Calculated properties

| Compound | Symmetry | Theory | Result |
|---|---|---|---|
| Cs<sub>2</sub>VBr<sub>4</sub>Cl<sub>2</sub> | Fmmm | r²SCAN+U+rVV10 | closest V–Cl contact distance 2.30 angstrom; closest V–Br contact distance 2.49 angstrom; closest Cs–Br contact distance 3.68 angstrom |
| Y<sub>3</sub>Mg<sub>4</sub>Rh<sub>4</sub> | Immm | r2SCAN | closest Mg–Rh contact distance 2.63 angstrom; closest Y–Rh contact distance 2.85 angstrom |
| V<sub>2</sub>CoIr | P4/mmm | r2SCAN | closest V–Co contact distance 2.60 angstrom; closest V–Ir contact distance 2.60 angstrom |
| Pt<sub>8</sub>Ga<sub>2</sub>Sb | C2/m | r2SCAN | closest Pt–Ga contact distance 2.55 angstrom; closest Pt–Sb contact distance 2.58 angstrom |
| CeAl(BO<sub>3</sub>)<sub>2</sub> | R-3 | r²SCAN+U | closest B–O contact distance 1.37 angstrom; closest Al–O contact distance 1.91 angstrom; closest Ce–O contact distance 2.45 angstrom |
| C9H16Cl2NO8Pr | P-1 | r²SCAN+rVV10 | closest H–O contact distance 0.97 angstrom; closest H–C contact distance 1.08 angstrom; closest C–O contact distance 1.25 angstrom; closest N–C contact distance 1.35 angstrom; closest H–Cl contact distance 2.05 angstrom; closest Pr–O contact distance 2.44 angstrom |
| La<sub>6</sub>Fe<sub>2</sub>Au | Immm | r2SCAN | NN Fe–Fe separation 2.24 angstrom; closest La–Fe contact distance 2.78 angstrom; closest La–Au contact distance 3.07 angstrom |
| LaAuZn | P6<sub>3</sub>/mmc | r2SCAN | closest Au–Zn contact distance 2.67 angstrom; closest La–Zn contact distance 3.27 angstrom |
| V4CrAl | P2/m | r2SCAN | NN Al–Al separation 2.54 angstrom; NN Cr–Cr separation 2.54 angstrom; NN V–V separation 2.54 angstrom |
| Mg<sub>7</sub>Ga | I4/mmm | r2SCAN | closest Mg–Ga contact distance 3.05 angstrom; NN Mg–Mg separation 3.05 angstrom |
| FrBiO3 | R-3 | r2SCAN | closest Bi–O contact distance 2.13 angstrom; closest Fr–O contact distance 2.90 angstrom |
| Na<sub>2</sub>Sc<sub>2</sub>NpSe<sub>6</sub> | C2/m | r²SCAN+rVV10 | closest Sc–Se contact distance 2.72 angstrom; closest Np–Se contact distance 2.81 angstrom; closest Na–Se contact distance 2.95 angstrom |
| CaAg2 | P6/mmm | r2SCAN | NN Ag–Ag separation 2.73 angstrom; closest Ca–Ag contact distance 3.27 angstrom |
| Na<sub>3</sub>AsF<sub>6</sub> | P2<sub>1</sub>/c | r2SCAN | closest As–F contact distance 2.04 angstrom; closest Na–F contact distance 2.21 angstrom |
| GeICl | Pnma | r²SCAN+rVV10 | closest Ge–Cl contact distance 2.33 angstrom; closest Ge–I contact distance 2.85 angstrom |
| Ta<sub>6</sub>WMo<sub>5</sub> | Immm | r2SCAN | closest Ta–Mo contact distance 2.78 angstrom; closest Ta–W contact distance 2.79 angstrom |
| Ca2HfTiAs4 | P2/m | r2SCAN | closest Ti–As contact distance 2.66 angstrom; closest Hf–As contact distance 2.71 angstrom; closest Ca–As contact distance 2.91 angstrom |
| NaLi<sub>3</sub>CoTeO<sub>6</sub> | C2 | r²SCAN+U | closest Te–O contact distance 1.93 angstrom; closest Li–O contact distance 2.06 angstrom; closest Co–O contact distance 2.08 angstrom; closest Na–O contact distance 2.24 angstrom |
| Cr<sub>4</sub>OF<sub>11</sub> | P1 | r²SCAN+U | closest Cr–O contact distance 1.78 angstrom; closest Cr–F contact distance 1.90 angstrom |
| CuMgO₂ | Cmmm, orthorhombic | r²SCAN+U | closest Cu–O contact distance 1.86 angstrom; closest Mg–O contact distance 2.01 angstrom |
| Zr<sub>3</sub>Ir | Cmcm | r2SCAN | closest Zr–Ir contact distance 2.69 angstrom |
| La<sub>6</sub>MgCo<sub>3</sub> | Cmc2<sub>1</sub> | r2SCAN | closest La–Co contact distance 2.35 angstrom; closest Mg–Co contact distance 2.76 angstrom |
| Mg2TiRh4Sn | P4/mmm | r2SCAN | closest Mg–Rh contact distance 2.66 angstrom; closest Ti–Rh contact distance 2.66 angstrom; closest Rh–Sn contact distance 2.72 angstrom |
| Mg<sub>2</sub>Zr<sub>2</sub>NiPtZn<sub>2</sub> | P-4m2 | r2SCAN | closest Zr–Ni contact distance 2.75 angstrom; closest Zr–Zn contact distance 2.75 angstrom; closest Mg–Ni contact distance 2.77 angstrom; closest Mg–Zn contact distance 2.77 angstrom; closest Mg–Pt contact distance 2.80 angstrom |
| K<sub>3</sub>TaPo<sub>3</sub>Se | R3m | r²SCAN+rVV10 | closest Ta–Se contact distance 2.37 angstrom; closest Ta–Po contact distance 2.73 angstrom; closest K–Se contact distance 3.23 angstrom |
| La<sub>2</sub>RuPd<sub>3</sub>Ge<sub>4</sub> | P-4m2 | r2SCAN | closest Pd–Ge contact distance 2.51 angstrom; closest Ru–Ge contact distance 2.51 angstrom; closest La–Pd contact distance 3.26 angstrom |
| Tl<sub>3</sub>Ce<sub>3</sub>ScS<sub>8</sub> | R-3m | r²SCAN+rVV10 | closest Sc–S contact distance 2.64 angstrom; closest Ce–S contact distance 2.80 angstrom; closest Tl–S contact distance 3.19 angstrom |
| Ag<sub>4</sub>Cu<sub>3</sub>F<sub>10</sub> | I4/mmm | r2SCAN | closest Cu–F contact distance 1.93 angstrom; closest Ag–F contact distance 2.27 angstrom |
| Zr<sub>2</sub>CTe | P6<sub>3</sub>/mmc | r2SCAN | closest Zr–C contact distance 2.37 angstrom; closest Zr–Te contact distance 2.97 angstrom |
| CeInSiS<sub>4</sub> | P-1 | r²SCAN+rVV10 | closest Si–S contact distance 2.10 angstrom; closest Ce–S contact distance 2.85 angstrom; closest In–S contact distance 3.15 angstrom |
| GaSBr | Pmn2<sub>1</sub> | r²SCAN+rVV10 | closest Ga–Br contact distance 2.28 angstrom; closest Ga–S contact distance 2.31 angstrom |
| Sn<sub>4</sub>Bi | R-3m | r²SCAN+rVV10 | NN Sn–Sn separation 3.28 angstrom; closest Sn–Bi contact distance 3.43 angstrom |